Crystal; Case; Functional; Remark; ΔE vs. rutile [meV per formula unit]
Ce-substituted brookite TiO2 (3 Ce replacing Ti per 8 formula units); single quasi-random supercell, zero stress; DFT-PBEsol; "the same calculation in r2SCAN+rVV10 missed its lab check; the brookite cell is partly reconstructed; these methods wrongly put other TiO2 phases below rutile; the brookite cell's phonons weren't tested"; -98.9
anatase TiO2 supercell of 8 formula units with 2 Al substituting for Ti and 2 F for O; lowest-energy config. found, stress σ = 0; DFT (LDA); "the same calculation in r2SCAN+rVV10 missed its lab check; these methods wrongly put other TiO2 phases below rutile"; 31.7
TiO2 (anatase, 16 f.u.) with 1 of the Ti sites occupied by Zn and 1 of the O sites vacant; lowest-energy config. found, stress σ = 0; DFT (LDA); "the same calculation in r2SCAN+rVV10 missed its lab check; these methods wrongly put other TiO2 phases below rutile"; 5.5
α-PbO2-type TiO2 with 2 Dy substituted for Ti and 1 O vacancy per 12 formula units; lowest-energy config. found, stress σ = 0; DFT (LDA); "the same calculation in r2SCAN+rVV10 missed its lab check; the rutile cell is partly reconstructed; the rutile cell can't hold a distortion that may lower it; the α-PbO2-type cell is partly reconstructed; these methods wrongly put other TiO2 phases below rutile; the α-PbO2-type cell's phonons weren't tested"; -90.2